compound; symmetry; system; method; remark; result
β-N4Si3; -; As_N, defect in charge state -2 on the 6h N site, As in off-site relaxation, free carriers not counted as phonon scatterers, directional average; HSE06 (partly with r²SCAN force constants) + T-matrix and Boltzmann transport; "the same calculation in r2SCAN missed its lab check on dopants that give free carriers; the defect's scattering is probably a little low; may not be converged in the phonon mesh; rough, as it's largely extrapolated to long waves; this method makes the pure crystal's conductivity far too high"; lattice thermal conductivity at 300 K (1e21 defects/cm³) 23.5 W/(m K)
a 2-atom In cluster on TiN(111), with a full layer of NH in the places of the next N; -; lowest heaped or upright form; r²SCAN+rVV10; "the heaped form may be barely stable, or a saddle; an idealized termination"; "shortest In-In distance within the cluster 3.01 Å; shortest distance to a surface N atom 2.26 Å; net Bader charge on the cluster 0.76 e; net Hirshfeld spin moment on the cluster 0.6 μB; adhesion energy against the free cluster frozen in this shape (positive if bound) 1.45 eV"
amorphous oxide of Ga and Zn in the atomic ratio 2:1; -; "Ga atom (bonded to 4 O; 3.88 Å from the defect) at interstitial H (charge -1; as a hydroxyl; nearest metals Ga at 2.2 Å, Ga at 2.2 Å, Zn at 2.4 Å, Ga at 2.9 Å and Ga at 3.1 Å)"; r2SCAN; "not checked against measurements; a learned potential made the glass; metals trap two of the electrons; without the cell's charged background, about 0.2 eV higher per unit of positive charge; with the core hole its sign may differ"; "initial-state Ga 1s binding-energy shift (relative to its element's mean in the defect-free film) -0.01 eV; initial-state Ga 1s binding-energy shift (relative to the same atom without the defect) -0.10 eV"
wurtzite GaN; P63mc; Sn on Ga's site next to a vacancy of Ga, charge 0, spin 1, about Cs symmetry, nucleus: Ga with 4 N at 1.88 to 1.97 Å, 3.86 Å from the atom with the most spin; DD-PBE0 on HSE06 geometries; -; "quadrupole coupling eQVzz/h of ⁶⁹Ga -22.0 MHz; net spin on the atom (in its Voronoi cell) -0.002 electrons"
F adatom on bare InAs(110); -; -; transition-state theory on PBEsol; "the same calculation in r2SCAN+rVV10 missed its lab check on barriers; the search for paths was incomplete; the prefactor is assumed, and may be tenfold off"; "rate per path of hopping in the easiest direction (25 °C) 1.1e+09 s⁻¹; rate per path of hopping in the easiest direction (100 °C) 7.8e+09 s⁻¹; rate per path of hopping in the easiest direction (250 °C) 7.9e+10 s⁻¹; rate per path of hopping in the easiest direction (400 °C) 3.1e+11 s⁻¹"
single S adatom on the W(110) surface; -; -; transition-state theory on RPBE with r²SCAN+rVV10's prefactor; the same calculation in r2SCAN+rVV10 missed its lab check on barriers; "rate per path of hopping in the easiest direction (25 °C) 92 s⁻¹; rate per path of hopping in the easiest direction (100 °C) 10000 s⁻¹; rate per path of hopping in the easiest direction (250 °C) 2.3e+06 s⁻¹; rate per path of hopping in the easiest direction (400 °C) 4.7e+07 s⁻¹"
substitutional N on an O site near the amorphous SiO2/amorphous InGaZnO4 interface; -; d = 0.8 Å from interface 1 into a-InGaZnO4, first shell 1 Ga / 1 In / 1 Si; r2SCAN; "one site in one model; one charge is only metastable; the glass itself may hold the carrier; includes a wider rearrangement of the stack; not converged with the cell's size; the same calculation in HSE06 missed its lab check"; transition level above valence band of amorphous InGaZnO4 (+3/+2) 1.60 eV
orthorhombic (Pca2_1) ZrO2(111) ferroelectric capacitor with Ru(0001) electrodes at zero bias; -; 6 cation planes thick, hcp Ru strained to fit the film, abrupt single-domain model, polarization counted from cubic fluorite, with 1/2 O added for each outermost cation at its top interface, polarized toward the top interface; PBEsol on r²SCAN+rVV10 geometries; not checked against measurements; out-of-plane electric field in the film (negative if it opposes the polarization) 3.1 MV/cm
gaseous MnH2; -; name: manganese dihydride; PBE0-D3(BJ)//ωB97X-D3(BJ); -; adiabatic electron affinity 0.40 eV
free-standing Hf0.5Zr0.5O2 slab (parent phase: non-polar orthorhombic Pbcn, orientation: (111), cation layers: 5); -; 2 H2O adsorbed on each side of the slab per 48 Å² cell, Hf and Zr on alternating planes, indexed to a 4.9 × 5.7 × 5.2 Å bulk cell; r²SCAN+rVV10; "not checked against measurements; the bare film is only metastable; it may have no barrier to the lower form; sensitive to the arrangement of H; only metastable"; change in ionisation energy from the bare film (from the bulk band edge, mean of both faces) -0.01 eV
SiH2Cl2(ads) → SiHCl2(ads) + H(ads) on TaSi2(10-12) (Si termination, I precoverage 6.5 nm⁻²); -; cell cross-section 1.53 nm^2; RPBE//rev-vdW-DF2; "the barrier may be too high, as the path starts above the reactants' lowest state; the layer rearranges into a higher form than its reference, and a lower one may exist; the search may have missed a lower arrangement of the layer"; energy of the transition state relative to the gas-phase reactant 3.95 eV
CdTe; -; P_Cd; HSE06; -; "distance from the P atom to its nearest neighbour, Te (charge +1) 2.61 Å; displacement of the P atom from the lattice site (charge +1) 0.12 Å"